compound, symmetry, case, functional, result
Sc2NF2, P-3m1, -, DFT-r2SCAN, "reflectance difference between polarizations at 633 nm 45 points; avg. imaginary dielectric constant from band-to-band transitions (800–2500 nm) 0.2; volume-normalized absorption cross-section of a small spherical particle in water, averaged over λ = 700–1350 nm 28.5 μm² per μm³; volume-normalized absorption cross-section of a small spherical particle in water, averaged over λ = 400–700 nm 23.6 μm² per μm³"
La4O3N, Pm-3m, -, DFT-r2SCAN, "reflectance difference between polarizations at 633 nm 0 points; avg. imaginary dielectric constant from band-to-band transitions (800–2500 nm) 2.5; volume-normalized absorption cross-section of a small spherical particle in water, averaged over λ = 700–1350 nm 5.3 μm² per μm³; volume-normalized absorption cross-section of a small spherical particle in water, averaged over λ = 400–700 nm 51.7 μm² per μm³"
La4Ti2W7O27, Cmmm, "wavelength: 633, thickness: 10", DFT-r2SCAN, "reflectance difference between polarizations at 633 nm 21 points; volume-normalized absorption cross-section of a small spherical particle in water, averaged over λ = 400–700 nm 17.7 μm² per μm³; volume-normalized absorption cross-section of a small spherical particle in water, averaged over λ = 700–1350 nm 35.4 μm² per μm³; avg. imaginary dielectric constant from band-to-band transitions (800–2500 nm) 11.7"
SrAg6Al4Ge2O12, C2/m, -, DFT-r2SCAN, "reflectance difference between polarizations at 633 nm 60 points; avg. imaginary dielectric constant from band-to-band transitions (800–2500 nm) 0.0; volume-normalized absorption cross-section of a small spherical particle in water, averaged over λ = 700–1350 nm 38.5 μm² per μm³; volume-normalized absorption cross-section of a small spherical particle in water, averaged over λ = 400–700 nm 4.7 μm² per μm³"
Bi4Sc2In6Ga4O21, Cm, "wavelength: 633, thickness: 10", DFT-r2SCAN, "reflectance difference between polarizations at 633 nm 14 points; volume-normalized absorption cross-section of a small spherical particle in water, averaged over λ = 400–700 nm 14.4 μm² per μm³; volume-normalized absorption cross-section of a small spherical particle in water, averaged over λ = 700–1350 nm 30.4 μm² per μm³; avg. imaginary dielectric constant from band-to-band transitions (800–2500 nm) 0.9"
NaCaCu2O4, I4/mmm, -, DFT-r2SCAN, "reflectance difference between polarizations at 633 nm 24 points; avg. imaginary dielectric constant from band-to-band transitions (800–2500 nm) 3.2; volume-normalized absorption cross-section of a small spherical particle in water, averaged over λ = 700–1350 nm 14.3 μm² per μm³; volume-normalized absorption cross-section of a small spherical particle in water, averaged over λ = 400–700 nm 28.6 μm² per μm³"
HfN, P63/mmc, "wavelength: 633, thickness: 10", DFT-PBEsol, "reflectance difference between polarizations at 633 nm 14 points; volume-normalized absorption cross-section of a small spherical particle in water, averaged over λ = 400–700 nm 43.4 μm² per μm³; volume-normalized absorption cross-section of a small spherical particle in water, averaged over λ = 700–1350 nm 2.6 μm² per μm³; avg. imaginary dielectric constant from band-to-band transitions (800–2500 nm) 67.5"
PtAu2Al6, Immm, -, DFT-r2SCAN, reflectance difference between polarizations at 633 nm 0 points
Ca2Sc6S9, P-31m, -, r2SCAN+rVV10, reflectance difference between polarizations at 633 nm 40 points
Cs3Pt3In5, P-6m2, -, DFT-r2SCAN, "reflectance difference between polarizations at 633 nm 4 points; avg. imaginary dielectric constant from band-to-band transitions (800–2500 nm) 11.6; volume-normalized absorption cross-section of a small spherical particle in water, averaged over λ = 700–1350 nm 7.3 μm² per μm³; volume-normalized absorption cross-section of a small spherical particle in water, averaged over λ = 400–700 nm 27.1 μm² per μm³"
2H-TaS2, P63/mmc, -, DFT-r2SCAN, reflectance difference between polarizations at 633 nm 10 points
Sr4Ca2V5MoO18, P4/mmm, -, DFT-r2SCAN, "reflectance difference between polarizations at 633 nm 37 points; avg. imaginary dielectric constant from band-to-band transitions (800–2500 nm) 6.5; volume-normalized absorption cross-section of a small spherical particle in water, averaged over λ = 700–1350 nm 26.9 μm² per μm³; volume-normalized absorption cross-section of a small spherical particle in water, averaged over λ = 400–700 nm 6.9 μm² per μm³"
Na2LiAu2Sn2, P-4m2, -, DFT-r2SCAN, reflectance difference between polarizations at 633 nm 1 points
BaNbO3, P63/mmc, -, DFT-r2SCAN, "reflectance difference between polarizations at 633 nm 23 points; avg. imaginary dielectric constant from band-to-band transitions (800–2500 nm) 11.4; volume-normalized absorption cross-section of a small spherical particle in water, averaged over λ = 700–1350 nm 20.3 μm² per μm³; volume-normalized absorption cross-section of a small spherical particle in water, averaged over λ = 400–700 nm 10.7 μm² per μm³"
Sr2LaO3, P-3m1, -, r2SCAN+rVV10, "reflectance difference between polarizations at 633 nm 8 points; avg. imaginary dielectric constant from band-to-band transitions (800–2500 nm) 4.2; volume-normalized absorption cross-section of a small spherical particle in water, averaged over λ = 700–1350 nm 29.5 μm² per μm³; volume-normalized absorption cross-section of a small spherical particle in water, averaged over λ = 400–700 nm 19.6 μm² per μm³"
Li4Bi3, Pmmm, -, DFT-r2SCAN, reflectance difference between polarizations at 633 nm 63 points
Li8Cu3ZnGe4, P-43m, -, r2SCAN+rVV10, reflectance difference between polarizations at 633 nm 0 points; color coordinate difference a* − b* 71
La2BiO2, I4/mmm, -, DFT-r2SCAN, "reflectance difference between polarizations at 633 nm 24 points; avg. imaginary dielectric constant from band-to-band transitions (800–2500 nm) 0.3; volume-normalized absorption cross-section of a small spherical particle in water, averaged over λ = 700–1350 nm 28.1 μm² per μm³; volume-normalized absorption cross-section of a small spherical particle in water, averaged over λ = 400–700 nm 6.2 μm² per μm³"
TaNbS4, R3m, -, DFT-r2SCAN, reflectance difference between polarizations at 633 nm 9 points
Ca3YCu4O8, I4/mmm, -, DFT-r2SCAN, "reflectance difference between polarizations at 633 nm 40 points; avg. imaginary dielectric constant from band-to-band transitions (800–2500 nm) 11.8; volume-normalized absorption cross-section of a small spherical particle in water, averaged over λ = 700–1350 nm 14.5 μm² per μm³; volume-normalized absorption cross-section of a small spherical particle in water, averaged over λ = 400–700 nm 21.5 μm² per μm³"
NbWO4, Cmmm, -, DFT-r2SCAN, reflectance difference between polarizations at 633 nm 62 points
KBaBi2O6, Fm-3m, -, DFT-r2SCAN, reflectance difference between polarizations at 633 nm 0 points; color coordinate difference a* − b* 0.0
Sr2Ag2Hg2Nb3O10, Cmmm, -, r2SCAN+rVV10, reflectance difference between polarizations at 633 nm 31 points
ScTiN2, R-3m, -, r2SCAN+rVV10, reflectance difference between polarizations at 633 nm 6 points